DFT results

Task: estimate the r2SCAN+SOC result for a Cd substitutional on Ag (4-fold site) in Ba2Ag3GaSn4 (space group P-4m2) (1 in 12).
Answer: electronic density of states near the Fermi level (within about 0.4 eV) 0.367 states/eV per atom

Q: What does r²SCAN give for La3Ru2Sn7 (space group P2/m)?
A: The electronic density of states near the Fermi level (within about 0.4 eV) is 0.575 states/eV per atom.